Calculated properties

We ran PBEsol+D3(BJ) on Sr4SnSi2GeO12 (P1, no. 1) (remark: doubtful: it includes the strain energy of another functional's geometry) and found that its alloy formation enthalpy from the P21 parent compounds Sr2SiGeO6 and Sr2SnSiO6 is 2.755 meV per atom.